Computed values

compound  system  method  remark  result
amorphous SiO2 with 4.1 OH per 100 Å² of surface  (cyclopentadienyl)tris(dimethylamido)hafnium adsorbed on a full inhibitor layer of butyl(dimethylamino)dimethylsilane (bound by SiMe2(nBu)(NMe2) + H* → SiC6H15* + C2H7N; 2.1 per nm²), less one molecule per cell,, supercell area 1.45 nm², p_gas = 10 Pa  transition-state theory on HSE06-D3(BJ)//r2SCAN+rVV10  not checked against measurements; one patch of a glass that a learned potential made; the slab has a lower form; with estimated vibrations  log10 of the equilibrium site occupancy (fraction of sites) by the intact molecule at 250 °C, neglecting reactions -5.5
amorphous Si3N4 with surface densities of 4.3 NH2 and 4.3 NH per nm²  MoO2Cl2 adsorbed on a full inhibitor layer of butyltrihydroxysilane (bound by Si(nBu)(OH)3 + NH2* → SiC4H11O3* + NH3; 3.4 per nm²), supercell area 1.16 nm², p_gas = 10 Pa  transition-state theory on HSE06-D3(BJ)//r2SCAN+rVV10  not checked against measurements; one patch of a glass that a learned potential made; the slab has a lower form; with estimated vibrations  log10 of the equilibrium site occupancy (fraction of sites) by the intact molecule at 400 °C, neglecting reactions -9.5